Computed values

Calculations on the (100) face of monoclinic GeSi$_{2}$ (#12) (11.8 Å slab, dangling bonds saturated with H) with HSE06@PBE yield a calculated band gap of 1.58 eV.

With GGA-PBEsol, we obtain for a neutral Ag vacancy in SrAgNiAs2 (I-4m2) (under +2% of biaxial strain in the (001) plane, 25-atom cell) a mean outward shift of the defect site's first shell of neighbours of -0.337 Å and a largest shift of a host atom of 0.337 Å.

Calculations on an isolated sheet of monoclinic SbVSe$_{4}$ (#10) (layer number N = 1) with optB86b-vdW yield a calculated band gap of 0.00 eV.

Calculations on the neutral Pd vacancy (site 1 of 2) in D022 NbPd$_{3}$ (36-atom simulation cell, Nb-rich chemical potentials) with GGA-PBEsol yield a defect formation energy of 1.43 eV.

With GGA-PBEsol, we obtain for As substituting for Ge (next to 3 Ge and 1 Si) in Ge3Si2C (P3m1) (1 in 12) a substitution energy of 0.08 eV.

Calculations on ThCr2Si2-type LaPd$_{2}$As$_{2}$ with MACE-MPA-0 (machine-learned potential) yield an energy of formation of -0.92 eV per atom.

With PBE+D3(BJ), we obtain for substitutional Cl on the S site (next to 3 Re) in hexagonal SnReS$_{4}$ (#187) (on 1 of 16 sublattice sites) a substitution energy of 1.23 eV.

Calculations on substitutional Cd on the Ga site in orthorhombic GaAlNP (#25) (on 1 of 8 sublattice sites) with GGA-PBE yield a density of states within about 0.4 eV of the Fermi level of 0.121 states/eV per atom.

With GGA-PBE, we obtain for the (111) face of cubic Ni$_{3}$Ga (#221) (t$_{film}$ = 4.1 Å) a net moment of 0.30 μB per atom.

With LDA, we obtain for a sheet of ZrSn2S6 (C2/m) (2 layers) a calculated band gap of 0.76 eV.

Calculations on the (11$\bar{2}$0) face of rhombohedral ordered AlAs$_{0.5}$Sb$_{0.5}$ (#160) (t$_{film}$ = 10.5 Å) with GGA-PBEsol yield a surface energy of 0.64 J/m².

Calculations on the (110) face of tetragonal ordered Ga$_{0.5}$Al$_{0.5}$P (#122) (t$_{film}$ = 9.6 Å) with GGA-PBEsol yield an electron affinity of 4.65 eV.

With r2SCAN+SOC, we obtain for cubic Al$_{6}$GaBP$_{8}$ (#216) an energy of mixing from Al3GaP4 and Al3BP4 in the P-43m structure of 21.82 meV/atom.

Calculations on substitutional C on the N site (site 1 of 3) in monoclinic ordered Sc$_{0.6}$In$_{0.4}$N (#12) (C doping level: 20%) with GGA-PBEsol yield a calculated widest gap near the Fermi level of 0.799 eV and a calculated gap between filled and empty levels of 0.000 eV.

With GGA-PBEsol, we obtain for tetragonal Co$_{2}$Sb (#129) a net moment of 0.51 μB per atom.

With HSE, we obtain for triclinic Y$_{2}$Ga$_{2}$AlInN$_{6}$ (#1) a calculated widest gap near the Fermi level of 3.238 eV and a calculated gap between filled and empty levels of 3.238 eV.

With WC, we obtain for a film with its surfaces parallel to the (001) planes of Te (around 10 Å in thickness) (remark: doubtful) a density of states within about 0.2 eV of the Fermi level of 0.663 states/eV per atom.

With PET-OMat-S (machine-learned potential), we obtain for tetragonal ordered RbBr$_{0.5}$I$_{0.5}$ (#123) a volume of 41.2 Å³ per atom.

Calculations on WSTe (R3m) with PBE+D3(BJ) yield a hole mass (harmonic mean over directions) of 0.787 m_e.

Calculations on the neutral Na vacancy in a sheet of NaTiWO$_{4}$ (28-atom simulation cell, with respect to the elemental phases) with r²SCAN yield a defect formation energy of 0.34 eV.

With r²SCAN, we obtain for the (100) face of tetragonal PtCu$_{2}$ (#139) (t$_{film}$ = 5.5 Å) a mean distance to the nearest neighbour of 2.508 Å, a distance between the film's outermost nuclei of 4.093 Å and a shortest distance between two atoms of 2.452 Å.

With PET-OMat-S (machine-learned potential), we obtain for the neutral W vacancy (6-fold site) in hexagonal Hf$_{2}$ZrW$_{3}$N$_{6}$ (#174) (36-atom simulation cell, with respect to the elemental phases) a defect formation energy of 1.52 eV.

Calculations on substitutional Tl on the Rb site (site 1 of 2) in rhombohedral Rb$_{2}$CaSnCl$_{6}$ (#146) (on 1 of 6 sublattice sites) with HSE06@PBE yield a calculated widest gap near the Fermi level of 4.368 eV and a calculated gap between filled and empty levels of 4.368 eV.

With Stillinger-Weber (force field), we obtain for monoclinic Cd$_{4}$Se$_{2}$STe (#6) a bulk modulus of 52 GPa.

With GGA-PBE, we obtain for the neutral Mo vacancy in trigonal ordered W$_{0.75}$Mo$_{0.25}$N (#156) (32-atom simulation cell) a density of states within about 0.4 eV of the Fermi level of 0.581 states/eV per atom.

Calculations on monoclinic MgZn$_{3}$Si$_{4}$O$_{12}$ (#5) with GGA-PBEsol (remark: doubtful: the cell and its end members may not have kept one structure) yield an energy of mixing from MgSiO3 and ZnSiO3 in the C2/c structure of -8.853 meV/atom.

With SevenNet-0 (machine-learned potential), we obtain for trigonal Ge$_{4}$CSi$_{3}$ (#156) (remark: doubtful: it relaxed to a cell whose proportions differ from the given one's by over 8%) a volume of 18.7 Å³ per atom.

With GGA-PBEsol, we obtain for the (010) surface of Ta2O5 (Cmmm) (13.0 Å film) an ionization potential of 5.64 eV.

With GGA-PBEsol, we obtain for the (010) face of orthorhombic MgZn$_{2}$O$_{3}$ (#44) (t$_{film}$ = 14.5 Å) a surface energy of 1.07 J/m².

With GGA-PBEsol, we obtain for Zr2Ta5C7 (C2/m) a lattice constant a of 10.55 Å, a lattice constant b of 3.182 Å and a lattice constant c of 9.537 Å.

Calculations on monoclinic BiSb$_{3}$Te$_{6}$ (#6) with PBE+D3(BJ) yield a lattice constant a of 7.455 Å, a lattice constant b of 4.300 Å, a lattice constant c of 10.25 Å, a density of 6.981 g/cm³, a mean distance to the nearest neighbour of 3.029 Å and a β of the conventional cell of 104.1 °.

With GGA-PBEsol, we obtain for neutral Si on the Ni site in cubic TaNiSi (#216) (24-atom simulation cell, with respect to the elemental phases) a defect formation energy of 2.35 eV.